First-principles data

Compound & Symmetry & System & Method & Lowest optical phonon frequency at Γ (imaginary shown as negative) [1/cm] \\
\hline
AuBiBr$_4$ & #65 & - & PBE+D3(BJ) & -31.72 \\
HfAu$_2$ & #139 & P = 8 GPa & DFT-r2SCAN & 107.1 \\
CuPt-ordered InGaSb2 & R3m & at 1 GPa & DFT (LDA) & 34.35 \\
HfSiC$_2$ & #156 & ε$_{biax}$ = -1% in the (11$\bar{2}$0) plane & DFT-PBE & 29.15 \\